Q: What does LDA give for the (100) surface of Pb2CdS3 [Imm2] (10.6 Å film) (remark: doubtful: it includes the strain energy of another functional's geometry)?
A: The surface formation energy is 0.6 J/m^2.

Task: estimate the r²SCAN result for YFeF6 [No. 12].
Answer: maximum spin magnetic moment on a single atom 4.162 μB

Task: estimate the r²SCAN result for a neutral Rh-on-vanadium antisite (Rh_V) in Sc2VRh5B2 [No. 127] (40-atom supercell).
Answer: mean outward relaxation of the nearest neighbours around the defect 0.043 angstrom and largest displacement magnitude among host-lattice atoms 0.090 angstrom

Q: What does r²SCAN give for a rubidium substitutional on potassium (next to 6 Br) in K5HBr4 [I4/mmm, tetragonal] (1 of 15 replaced)?
A: The cell parameter a is 4.638 angstrom, the length of lattice vector c is 32.35 angstrom, the mean dopant-site bond length (CN = 6) is 3.340 angstrom and the atomic volume change ΔΩ/Ω0 is 1.281 %.

Task: estimate the PBEsol result for Zn-site Hg (Hg_Zn) in BaZnIn3 [No. 107] (on 1 of 5 sublattice sites).
Answer: D(E) averaged from about 0.4 eV below to about 0.4 eV above EF 0.369 states/eV per atom

Task: estimate the PET-OMAD-S (machine-learned potential) result for a neutral missing Sr atom (V_Sr) in ordered Ba0.5Sr0.5AgZn [No. 164] (24-atom cell, chemical potentials of the pure elements).
Answer: energy of formation 2.5 eV

Q: What does PBEsol give for RuRhPtAl3 [No. 38]?
A: The frequency of the lowest Γ-point optical mode (negative values denote imaginary frequencies) is 111.3 cm-1.

Task: estimate the HSE06 result for Rh-site Ag (Ag_Rh) (site 1 of 3) in ordered LaRh2Ge1.5Si0.5 [No. 115] (on 1 of 16 sublattice sites).
Answer: substitution energy E_sub 2.1 eV